Computed values

r²SCAN gives a neutral palladium monovacancy (V_Pd) in WPd2 (I4/mmm, no. 139) (27-atom simulation cell, Pd-rich chemical potentials) an E_f of 2.18 eV.

MACE-MPA-0 (machine-learned potential) predicts that a neutral H interstitial in Ba2Mg3Zn (R-3m) (24-atom cell, from the pure elements) has an E_f of -0.52 eV.

SevenNet-0 (machine-learned potential) predicts that a neutral rubidium monovacancy (V_Rb) (12-fold site) in Rb3NaBe2F8 (P-3m1, no. 164) (relative to the pure elements, supercell of 28 atoms) has an E_f of 5.00 eV.

PET-OMAD-S (machine-learned potential) predicts that a neutral Si vacancy (site 1 of 9) in Sn2Si9C (P3m1) (36-atom cell, from the pure elements) (remark: doubtful: a label or description may not fit the structure that was computed) has an E_f of 0.93 eV.

GGA-PBEsol predicts that a neutral Al vacancy (next to 5 Al, 4 Cu and 2 Ru) in RuCu4Al5 (Cm) (30-atom cell, from the pure elements) has an E_f of 2.45 eV.

PET-OMat-S (machine-learned potential) predicts that neutral hydrogen at an interstitial site (H_i) in TiSn4Se10 (P-3m1, no. 164) (relative to the pure elements, supercell of 45 atoms) (remark: doubtful: it includes the strain energy of another functional's geometry) has an E_f of 0.59 eV.

GGA-PBEsol predicts that a neutral In interstitial in In3AlAs4 (P-4m2) (32-atom cell, from the pure elements) (remark: doubtful) has an E_f of 2.80 eV.

LDA gives neutral interstitial tin (Sn_i) in Mg3Ga2SnO8 (Cm, no. 8) (relative to the pure elements, supercell of 28 atoms) (remark: doubtful: it includes the strain energy of another functional's geometry) an E_f of 6.87 eV.

HSE gives a neutral Sc-on-Al antisite in Sc3AgAl3Ge2 (P31m) (27-atom cell, from the pure elements) (remark: doubtful: it includes the strain energy of another functional's geometry) an E_f of 0.28 eV.

r2SCAN+D4 predicts that a neutral sulfur monovacancy (V_S) (next to 2 La, 1 Na and 3 Sr) in NaSr2LaS4 (P2/m, no. 10) (relative to the pure elements, supercell of 32 atoms) has an E_f of 5.51 eV.

optPBE-vdW predicts that a neutral palladium monovacancy (V_Pd) in PtPd (P-6m2, no. 187) (36-atom simulation cell, Pt-rich chemical potentials) (remark: doubtful: it includes the strain energy of another functional's geometry) has an E_f of 0.52 eV.

BLYP predicts that a neutral C-on-Si antisite (3-fold site) in GeSi4C5 (C2) (40-atom cell, from the pure elements) (remark: doubtful: it includes the strain energy of another functional's geometry) has an E_f of 1.43 eV.

r²SCAN predicts that a neutral sulfur monovacancy (V_S) (site 5 of 6) in CdZn5S6 (Cm, no. 8) (relative to the pure elements, supercell of 24 atoms) has an E_f of 3.55 eV.

HSE predicts that a neutral cadmium-on-magnesium antisite (Cd_Mg) (site 2 of 2) in MgCdHgS3 (Cm, no. 8) (relative to the pure elements, supercell of 24 atoms) (remark: doubtful: it includes the strain energy of another functional's geometry) has an E_f of 1.57 eV.

HSE gives a neutral iron monovacancy (V_Fe) (site 2 of 3) in Fe4Co3NiB4 (Amm2, no. 38) (relative to the pure elements, supercell of 36 atoms) (remark: doubtful: it includes the strain energy of another functional's geometry) an E_f of 1.94 eV.

PBEsol+D3 gives a neutral oxygen monovacancy (V_O) (site 5 of 8) in CdZn7O8 (P3m1, no. 156) (relative to the pure elements, supercell of 64 atoms) (remark: doubtful: it includes the strain energy of another functional's geometry) an E_f of 4.38 eV.

PET-OMat-S (machine-learned potential) gives a neutral titanium monovacancy (v_Ti) (site 1 of 2) in Ti3VMn4 (P4/mmm, no. 123) (relative to the pure elements, supercell of 32 atoms) an E_f of 3.78 eV.

PBEsol+D3(BJ) gives neutral interstitial sulfur (S_i) in Sn5S6Se4 (P-3m1, no. 164) (relative to the pure elements, supercell of 45 atoms) (remark: doubtful: it includes the strain energy of another functional's geometry) an E_f of 0.53 eV.

SevenNet-0 (machine-learned potential) gives a neutral Cs vacancy in Cs2UBr6 (Fm-3m) (36-atom cell, from the pure elements) an E_f of 2.57 eV.

PET-OMAD-S (machine-learned potential) gives a neutral zirconium monovacancy (V_Zr) in Zr2AlN (R-3m, no. 166) (relative to the pure elements, supercell of 52 atoms) an E_f of 3.45 eV.

optPBE-vdW predicts that a neutral lithium monovacancy (V_Li) in CsLiMgS2 (I-4m2, no. 119) (relative to the pure elements, supercell of 25 atoms) (remark: doubtful: it includes the strain energy of another functional's geometry) has an E_f of 3.48 eV.

MACE-MPA-0 (machine-learned potential) gives a neutral hafnium-on-rhodium antisite (Hf_Rh) in HfRhP (P31m, no. 157) (relative to the pure elements, supercell of 27 atoms) an E_f of 1.18 eV.

r2SCAN+rVV10 gives a neutral lanthanum monovacancy (V_La) in LaAgOSe (P4/nmm, no. 129) (relative to the pure elements, supercell of 32 atoms) an E_f of 11.10 eV.

r²SCAN gives a neutral nitrogen monovacancy (V_N) (site 7 of 8) in InGa2Al5N8 (P3m1, no. 156) (relative to the pure elements, supercell of 64 atoms) an E_f of 5.05 eV.